According to r2SCAN, trigonal ordered Ba₀.₅Ca₀.₅MgIn in #164 has a lattice constant a of 5.099 Å, a unit-cell edge length c of 8.343 Å, a theoretical density of 4.027 g/cm³ and an avg. NN distance r_NN of 3.158 Å.
According to MACE-MPA-0 (machine-learned potential), trigonal TaHfSi₂C₄ in #156 has a formation energy from the elements of -0.08 eV/atom.
At the PBE0 level, beta-SeO₂ (+1.6% biaxial strain in the (001) plane) shows a calculated bandgap of 5.75 eV.
According to HSEsol, orthorhombic YSc₂N₃ in #71 has a calculated bandgap of 0.82 eV.